{"compound": "Sr24Ca7MnO32", "space_group": "R3m", "method": "DFT-r2SCAN", "energy of formation [eV/atom]": -2.95}
{"compound": "Ga2Ta3C", "space_group": "P4_132", "method": "DFT-r2SCAN", "energy of formation [eV/atom]": -0.45}
{"compound": "Y16Mo15SbO48", "space_group": "P-1", "method": "r²SCAN+U", "energy of formation [eV/atom]": -2.92}
{"compound": "CuK2As", "space_group": "Cmcm", "method": "DFT-r2SCAN", "energy of formation [eV/atom]": -0.46}
{"compound": "ScRuSi", "space_group": "P-62m", "method": "r²SCAN+rVV10", "energy of formation [eV/atom]": -0.97}
{"compound": "MnSr2Si2O7", "space_group": "P-42_1m", "method": "r²SCAN+U+rVV10", "energy of formation [eV/atom]": -3.13}
{"compound": "Sr3ZnGa8Se16O48", "space_group": "P1", "method": "DFT-HSE06", "energy of formation [eV/atom]": -1.31}
{"compound": "Cu3VO4", "space_group": "I-42m", "method": "DFT-r2SCAN", "energy of formation [eV/atom]": -1.34}
{"compound": "IrMoTi2", "space_group": "Fm-3m", "method": "r²SCAN+rVV10", "energy of formation [eV/atom]": -0.68}
{"compound": "Ni5Co5Fe2", "space_group": "C2/m", "method": "DFT-r2SCAN", "energy of formation [eV/atom]": -0.04}
{"compound": "MoMg3O6", "space_group": "R-3", "method": "r²SCAN+U", "energy of formation [eV/atom]": -2.60}
{"compound": "NpSe3", "space_group": "P2_1/m", "method": "r²SCAN+rVV10", "energy of formation [eV/atom]": -1.24}
{"compound": "NaCdSbS3", "space_group": "C2/c", "method": "r²SCAN+rVV10", "energy of formation [eV/atom]": -0.80}
{"compound": "Sb2TeSe2", "space_group": "R-3m", "method": "r²SCAN+D4", "energy of formation [eV/atom]": -0.19}
{"compound": "NbIn11Zn12Ag12Se36", "space_group": "Cm", "method": "r²SCAN+rVV10", "energy of formation [eV/atom]": -0.58}
{"compound": "Rh2Mo", "space_group": "Cmcm", "method": "DFT-r2SCAN", "energy of formation [eV/atom]": -0.23}